Calculated properties

[ωB97X-D3(BJ)] the reactant complex of the gas-phase abstraction Rh(EtCp)(chd) + H → Rh(cyclo[CH2CHCHCHCHCH])(EtCp) + H2, doublet; chd: 1,3-cyclohexadiene: scissile C–H bond distance = 1.10 Å, Mayer bond order of the C–H bond broken in the reaction = 0.92, internuclear distance R(H–H) of the bond created by the reaction = 2.21 Å, Mayer bond index for the H-H bond formed by the reaction = 0.00
[ωB97X-D3(BJ)] reactant complex of the gas-phase abstraction Rh(acac)(cod) + CH3 → Rh(CH3C(O)CHC(CH2)O)(cod) + CH4, doublet; acac: acetylacetonate, cod: 1,5-cyclooctadiene: scissile C–H bond distance = 1.10 Å, Mayer bond order of the C–H bond broken in the reaction = 0.95, C–H separation for the bond created by the reaction = 4.47 Å, Mayer bond order of the new C–H bond made by the reaction = 0.00
[ωB97X-D3(BJ)] the reactant complex of the gas-phase abstraction Al(C2H5)3 + F → Al(C2H4)(C2H5)2 + HF, doublet: scissile C–H bond distance = 1.10 Å, Mayer bond order of the C–H bond broken in the reaction = 0.96, F–H separation for the bond created by the reaction = 2.88 Å, Mayer bond order of the new F–H bond made by the reaction = 0.00
[ωB97X-D3(BJ)] gas-phase abstraction channel Ni(dmap)2 + CH3 → Ni(CH3N(CH3)CHCH(CH3)O)(dmap) + CH4, dmap: 1-dimethylamino-2-propoxide: length of the reacting C–H bond in the first reactant = 1.10 Å, MBO of the reacting C–H bond in reactant 1 = 0.90, Ni partial charge in the first reactant (Hirshfeld scheme) = 0.17 e, Hirshfeld atomic charge of the carbon at the reaction centre in the first reactant = -0.03 e
[ωB97X-D3(BJ)] reactant complex of the gas-phase abstraction Ni(dmap)2 + CH3 → Ni(CH3N(CH2)CH2CH(CH3)O)(dmap) + CH4, doublet; dmap: 1-dimethylamino-2-propoxide: scissile C–H bond distance = 1.10 Å, Mayer bond order of the C–H bond broken in the reaction = 0.95, C–H separation for the bond created by the reaction = 2.79 Å, Mayer bond order of the new C–H bond made by the reaction = 0.02
[ωB97X-D3(BJ)] transition state of the gas-phase abstraction Cu(P(CH3)3)(acac) + H → Cu(CH3C(O)CHC(CH2)O)(P(CH3)3) + H2, doublet path; acac: acetylacetonate: length of the breaking C–H bond = 1.32 Å, Mayer bond index of the breaking C···H bond = 0.51, forming H-H bond distance = 0.96 Å, Mayer bond order for the newly forming hydrogen–hydrogen bond = 0.48